Simulation summary

CaBi2O4 (Fd-3m); MACE-MPA-0+D3(BJ) (machine-learned potential); shear modulus (Hill average): 28.75 GPa; Young's modulus (Hill average): 79.09 GPa; elastic constant C11: 135.1 GPa; elastic constant C12: 91.34 GPa; elastic constant C44: 34.52 GPa; Poisson's ratio (Hill average): 0.376
Y8GaSb3Te4 (R-3m); r²SCAN; volume: 29.4 Å³ per atom
Cs2CdPbO4 (P1); r²SCAN; volume: 18.2 Å³ per atom
TiMoPt4Ag2 (P-4m2); EAM (force field); shear modulus (Hill average): 43.85 GPa; Young's modulus (Hill average): 122.0 GPa; elastic constant C11: 217.9 GPa; elastic constant C12: 167.1 GPa; elastic constant C13: 170.3 GPa; elastic constant C33: 222.8 GPa